Ag2MgSnS4 (I-4), p-type conduction by HSE06 + spin-orbit coupling => Seebeck coefficient (1e+18 cm⁻³ doping, 900 K) 764 uV/K, Seebeck coefficient (1e+19 cm⁻³ doping, 900 K) 566 uV/K, Seebeck coefficient (1e+20 cm⁻³ doping, 900 K) 370 uV/K, Seebeck coefficient (1e+21 cm⁻³ doping, 900 K) 190 uV/K
C4H8Li2O8 (P-1), p-type conduction by HSE06 + spin-orbit coupling => Seebeck coefficient (1e+18 cm⁻³ doping, 900 K) 783 uV/K, Seebeck coefficient (1e+19 cm⁻³ doping, 900 K) 584 uV/K, Seebeck coefficient (1e+20 cm⁻³ doping, 900 K) 386 uV/K, Seebeck coefficient (1e+21 cm⁻³ doping, 900 K) 181 uV/K
Sr7CaPd2O12 (R32), electron carriers by HSE06 + spin-orbit coupling => Seebeck coefficient (1e+18 cm⁻³ doping, 900 K) -839 uV/K, Seebeck coefficient (1e+19 cm⁻³ doping, 900 K) -641 uV/K, Seebeck coefficient (1e+20 cm⁻³ doping, 900 K) -442 uV/K, Seebeck coefficient (1e+21 cm⁻³ doping, 900 K) -243 uV/K
Cu2HgGeTeS3 (Cm), electron carriers by r²SCAN + spin-orbit coupling (remark: The undoped crystal's own electrons and holes change the coefficient by 10 μV/K or more up to 10¹⁹ per cm³ at 600 K and up to 10¹⁹ at 900 K, and the second set's often at heavier doping and lower temperature too. Those values hang on the gap, and on giving electrons and holes the same relaxation time. r2SCAN usually makes a gap too narrow. HSE06 gives these bands a gap of 0.80 eV) => Seebeck coefficient (1e+18 cm⁻³ doping, 900 K) -112 uV/K, Seebeck coefficient (1e+19 cm⁻³ doping, 900 K) -143 uV/K, Seebeck coefficient (1e+20 cm⁻³ doping, 900 K) -129 uV/K
Ba3P3N7 (P2/c), p-type conduction by r²SCAN + spin-orbit coupling => Seebeck coefficient (1e+18 cm⁻³ doping, 900 K) 750 uV/K, Seebeck coefficient (1e+19 cm⁻³ doping, 900 K) 552 uV/K, Seebeck coefficient (1e+20 cm⁻³ doping, 900 K) 353 uV/K, Seebeck coefficient (1e+21 cm⁻³ doping, 900 K) 155 uV/K
Ba2Ta6O15(TeO3)2 (C2/m), electrons by HSE06 + spin-orbit coupling => Seebeck coefficient (1e+18 cm⁻³ doping, 900 K) -749 uV/K, Seebeck coefficient (1e+19 cm⁻³ doping, 900 K) -551 uV/K, Seebeck coefficient (1e+20 cm⁻³ doping, 900 K) -355 uV/K, Seebeck coefficient (1e+21 cm⁻³ doping, 900 K) -168 uV/K
SrSeO3 (P2_1/m), electron carriers by r²SCAN + spin-orbit coupling => Seebeck coefficient (1e+18 cm⁻³ doping, 900 K) -770 uV/K, Seebeck coefficient (1e+19 cm⁻³ doping, 900 K) -572 uV/K, Seebeck coefficient (1e+20 cm⁻³ doping, 900 K) -374 uV/K, Seebeck coefficient (1e+21 cm⁻³ doping, 900 K) -182 uV/K
TlAlSe2 (I4/mcm), electron carriers by r²SCAN + spin-orbit coupling (remark: The undoped crystal's own electrons and holes change the coefficient by 10 μV/K or more up to 10¹⁸ per cm³ at 900 K, and the second set's often at heavier doping and lower temperature too. Those values hang on the gap, and on giving electrons and holes the same relaxation time. r2SCAN usually makes a gap too narrow. HSE06 gives these bands a gap of 0.79 eV) => Seebeck coefficient (1e+18 cm⁻³ doping, 900 K) -266 uV/K, Seebeck coefficient (1e+19 cm⁻³ doping, 900 K) -308 uV/K, Seebeck coefficient (1e+20 cm⁻³ doping, 900 K) -149 uV/K
BaTiGe2O7 (C2), electron carriers by r²SCAN + spin-orbit coupling (remark: The electrons are so heavy that they may hop rather than move in bands, which the calculation assumes) => Seebeck coefficient (1e+18 cm⁻³ doping, 900 K) -814 uV/K, Seebeck coefficient (1e+19 cm⁻³ doping, 900 K) -615 uV/K, Seebeck coefficient (1e+20 cm⁻³ doping, 900 K) -416 uV/K, Seebeck coefficient (1e+21 cm⁻³ doping, 900 K) -213 uV/K
Ag2SiP2 (I-42d), p-type conduction by r²SCAN + spin-orbit coupling (remark: The undoped crystal's own electrons and holes change the coefficient by 10 μV/K or more up to 10¹⁸ per cm³ at 600 K and up to 10¹⁹ at 900 K, and the second set's often at heavier doping and lower temperature too. Those values, of which some even have their sign reversed, hang on the gap, and on giving electrons and holes the same relaxation time. r2SCAN usually makes a gap too narrow. HSE06 gives these bands a gap of 0.62 eV) => Seebeck coefficient (1e+18 cm⁻³ doping, 900 K) -32 uV/K, Seebeck coefficient (1e+19 cm⁻³ doping, 900 K) 232 uV/K, Seebeck coefficient (1e+20 cm⁻³ doping, 900 K) 167 uV/K, Seebeck coefficient (1e+21 cm⁻³ doping, 900 K) 110 uV/K
AlTi4N3 (P63/mmc), electrons by r²SCAN + spin-orbit coupling (remark: The undoped crystal's own electrons and holes change the coefficient by 10 μV/K or more up to 10²¹ per cm³ at 300 K, up to 10²¹ at 600 K and up to 10²¹ at 900 K, and the second set's often at heavier doping and lower temperature too. Those values hang on the overlap, and on giving electrons and holes the same relaxation time. r2SCAN can close a real gap. HSE06 gives these bands no gap) => Seebeck coefficient (1e+18 cm⁻³ doping, 900 K) -42 uV/K, Seebeck coefficient (1e+19 cm⁻³ doping, 900 K) -42 uV/K, Seebeck coefficient (1e+20 cm⁻³ doping, 900 K) -44 uV/K, Seebeck coefficient (1e+21 cm⁻³ doping, 900 K) -59 uV/K
IrGeP (Pmn2_1), p-type conduction by r²SCAN + spin-orbit coupling (remark: The undoped crystal's own electrons and holes change the coefficient by 10 μV/K or more up to 10¹⁸ per cm³ at 300 K, up to 10¹⁹ at 600 K and up to 10²⁰ at 900 K, and the second set's often at heavier doping and lower temperature too. Those values hang on the gap, and on giving electrons and holes the same relaxation time. r2SCAN usually makes a gap too narrow. HSE06 gives these bands a gap of 0.45 eV) => Seebeck coefficient (1e+18 cm⁻³ doping, 900 K) 96 uV/K, Seebeck coefficient (1e+19 cm⁻³ doping, 900 K) 121 uV/K, Seebeck coefficient (1e+20 cm⁻³ doping, 900 K) 242 uV/K, Seebeck coefficient (1e+21 cm⁻³ doping, 900 K) 170 uV/K
K2B2S7 (C2/c), p-type conduction by r²SCAN + spin-orbit coupling => Seebeck coefficient (1e+18 cm⁻³ doping, 900 K) 766 uV/K, Seebeck coefficient (1e+19 cm⁻³ doping, 900 K) 568 uV/K, Seebeck coefficient (1e+20 cm⁻³ doping, 900 K) 371 uV/K, Seebeck coefficient (1e+21 cm⁻³ doping, 900 K) 181 uV/K
TbN (Fm-3m), electrons by HSE06 => Seebeck coefficient (1e+18 cm⁻³ doping, 900 K) -410 uV/K, Seebeck coefficient (1e+19 cm⁻³ doping, 900 K) -369 uV/K, Seebeck coefficient (1e+20 cm⁻³ doping, 900 K) -185 uV/K
KGaH4 (Pnma), electron carriers by r²SCAN + spin-orbit coupling => Seebeck coefficient (1e+18 cm⁻³ doping, 900 K) -761 uV/K, Seebeck coefficient (1e+19 cm⁻³ doping, 900 K) -562 uV/K, Seebeck coefficient (1e+20 cm⁻³ doping, 900 K) -364 uV/K, Seebeck coefficient (1e+21 cm⁻³ doping, 900 K) -168 uV/K
Ca4SiN4 (P2_1/c), p-type conduction by HSE06 + spin-orbit coupling => Seebeck coefficient (1e+18 cm⁻³ doping, 900 K) 790 uV/K, Seebeck coefficient (1e+19 cm⁻³ doping, 900 K) 592 uV/K, Seebeck coefficient (1e+20 cm⁻³ doping, 900 K) 393 uV/K, Seebeck coefficient (1e+21 cm⁻³ doping, 900 K) 197 uV/K
C (Fd-3m), holes by HSE06 + spin-orbit coupling => Seebeck coefficient (1e+18 cm⁻³ doping, 900 K) 667 uV/K, Seebeck coefficient (1e+19 cm⁻³ doping, 900 K) 469 uV/K, Seebeck coefficient (1e+20 cm⁻³ doping, 900 K) 274 uV/K, Seebeck coefficient (1e+21 cm⁻³ doping, 900 K) 104 uV/K
Bi2GeSe4 (R-3m), p-type conduction by r²SCAN + spin-orbit coupling (remark: The undoped crystal's own electrons and holes change the coefficient by 10 μV/K or more up to 10¹⁹ per cm³ at 600 K and up to 10²⁰ at 900 K, and the second set's often at heavier doping and lower temperature too. Those values hang on the gap, and on giving electrons and holes the same relaxation time. r2SCAN usually makes a gap too narrow. HSE06 gives these bands a gap of 0.33 eV) => Seebeck coefficient (1e+18 cm⁻³ doping, 900 K) 52 uV/K, Seebeck coefficient (1e+19 cm⁻³ doping, 900 K) 150 uV/K, Seebeck coefficient (1e+20 cm⁻³ doping, 900 K) 306 uV/K, Seebeck coefficient (1e+21 cm⁻³ doping, 900 K) 153 uV/K
Te2SO7 (Pmn2_1), p-type conduction by r²SCAN + spin-orbit coupling => Seebeck coefficient (1e+18 cm⁻³ doping, 900 K) 736 uV/K, Seebeck coefficient (1e+19 cm⁻³ doping, 900 K) 537 uV/K, Seebeck coefficient (1e+20 cm⁻³ doping, 900 K) 339 uV/K, Seebeck coefficient (1e+21 cm⁻³ doping, 900 K) 145 uV/K
Bi2SnSe4 (R-3m), electron carriers by HSE06 + spin-orbit coupling => Seebeck coefficient (1e+18 cm⁻³ doping, 900 K) 21 uV/K, Seebeck coefficient (1e+19 cm⁻³ doping, 900 K) -38 uV/K, Seebeck coefficient (1e+20 cm⁻³ doping, 900 K) -110 uV/K
La3NS3 (Pnma), electrons by r²SCAN + spin-orbit coupling => Seebeck coefficient (1e+18 cm⁻³ doping, 900 K) -579 uV/K, Seebeck coefficient (1e+19 cm⁻³ doping, 900 K) -382 uV/K, Seebeck coefficient (1e+20 cm⁻³ doping, 900 K) -192 uV/K, Seebeck coefficient (1e+21 cm⁻³ doping, 900 K) -47 uV/K
montebrasite (LiAl(PO4)(OH)), electron carriers by r²SCAN + spin-orbit coupling => Seebeck coefficient (1e+18 cm⁻³ doping, 900 K) -552 uV/K, Seebeck coefficient (1e+19 cm⁻³ doping, 900 K) -355 uV/K, Seebeck coefficient (1e+20 cm⁻³ doping, 900 K) -170 uV/K
HgCd2O3 (Imm2), electron carriers by r²SCAN + spin-orbit coupling (remark: The undoped crystal's own electrons and holes change the coefficient by 10 μV/K or more up to 10¹⁹ per cm³ at 300 K, up to 10¹⁹ at 600 K and up to 10²⁰ at 900 K, and the second set's often at heavier doping and lower temperature too. Those values hang on the gap, and on giving electrons and holes the same relaxation time. r2SCAN usually makes a gap too narrow. HSE06 gives these bands a gap of 0.29 eV) => Seebeck coefficient (1e+18 cm⁻³ doping, 900 K) -54 uV/K, Seebeck coefficient (1e+19 cm⁻³ doping, 900 K) -58 uV/K, Seebeck coefficient (1e+20 cm⁻³ doping, 900 K) -85 uV/K
NaPdPS4 (I4/mcm), p-type conduction by r²SCAN + spin-orbit coupling (remark: The undoped crystal's own electrons and holes change the coefficient by 10 μV/K or more up to 10¹⁸ per cm³ at 900 K, and the second set's often at heavier doping and lower temperature too. Those values hang on the gap, and on giving electrons and holes the same relaxation time. r2SCAN usually makes a gap too narrow. HSE06 gives these bands a gap of 2.25 eV) => Seebeck coefficient (1e+18 cm⁻³ doping, 900 K) 698 uV/K, Seebeck coefficient (1e+19 cm⁻³ doping, 900 K) 514 uV/K, Seebeck coefficient (1e+20 cm⁻³ doping, 900 K) 318 uV/K, Seebeck coefficient (1e+21 cm⁻³ doping, 900 K) 139 uV/K